Computed values

Formula, Symmetry, Case, Method, Remark, Result
CaPb3S5Sn, No. 44, -, vdW-DF3-opt1, doubtful: it includes the strain energy of another functional's geometry, E_f -0.98 eV per atom
In4NAs3, Amm2, -, GGA-PBEsol, -, mean atomic volume 24.5 Å^3/atom
MnNbTa, No. 74, -, rev-vdW-DF2+SOC, -, net spin moment 0.29 Bohr magnetons per atom
AlInSe2SrTe2, No. 30, -, r²SCAN, -, total (electronic + ionic) dielectric constant 10.9
MoS2Se6TiW2, No. 25, -, GFN1-xTB (tight binding), doubtful: it relaxed to a cell whose proportions differ from the given one's by over 8%, mean atomic volume 18.5 Å^3/atom
BaBiO6Pt, No. 149, uniaxial [11-20] strain of +0.5%, AM05, -, "near-Fermi-level density of states (DOS, window half-width ≈ 0.2 eV) 0.868 states/eV per atom"
Al2Cs2P2S, No. 12, -, GGA-PBEsol, -, softest optical mode frequency at q = 0 (negative if unstable) 51.95 cm⁻¹; ε∞ (isotropic average) 5.934; static refractive index n(0) averaged over directions 2.436
ZrAsSe, C2/m, -, GGA-PBEsol, -, computed band gap 0.00 eV